Calculations on a 2D sheet of ordered Cd₀.₅Zn₀.₅Cl₂ (+1% biaxial strain in its plane) with PW91 yield an electron affinity χ of 4.0 eV. Calculations on a 2D sheet of BiHgS₂Se with PBE yield an electron affinity χ of 4.2 eV.